Calculated properties

formula  case  theory  remark  result
amorphous Si3N4 with 4.3 NH2 and 4.3 NH per nm²  reaction Mo(cht)(CO)3 → Mo(cht)(CO)2* + CO (Mo(cht)(CO)3 = tricarbonyl(cycloheptatriene)molybdenum), 1.16 nm² cell, gas at 10 Pa  transition-state theory on r²SCAN+rVV10  this method missed its lab check on sticking probabilities; its edge-sharing tetrahedra may be unusually reactive; one patch of a glass that a learned potential made; the slab has a lower form  lg(r_net / s⁻¹) per site, competing pathways excluded, T = 150 °C -9.3; lg(r_net / s⁻¹) per site, competing pathways excluded, T = 250 °C -7.9; lg(r_net / s⁻¹) per site, competing pathways excluded, T = 350 °C -6.9; lg(r_net / s⁻¹) per site, competing pathways excluded, T = 450 °C -6.1
methylated amorphous SiO2 with 2.8 Si-CH3/nm² and 1.4 OH/nm² (model of SiOCH)  reaction [C8H17O3P]H* + RuO4 → [C8H17O3P]ORuO2(OH)* at a full inhibitor layer of octylphosphonic acid (bound by OctPO3H2 + OH* → PC8H18O3* + H2O; 0.7 per nm²), in-plane cell area 1.45 nm², pressure of the gas 10 Pa  transition-state theory on rev-vdW-DF2//r²SCAN+rVV10  not checked against measurements; one patch of a glass that a learned potential made; the slab may have a lower form; with estimated vibrations  lg(r_net / s⁻¹) per site, competing pathways excluded, T = 150 °C -5.2; lg(r_net / s⁻¹) per site, competing pathways excluded, T = 250 °C -4.1; lg(r_net / s⁻¹) per site, competing pathways excluded, T = 350 °C -3.7